Computed values

lonsdaleite (carbon), (10$\bar{1}$0) plane strained biaxially by -3%; non-SCC DFTB (tight binding); energy relative to the unstrained structure: 47.15 meV per atom; average in-plane stress (tensile positive): -47.36 GPa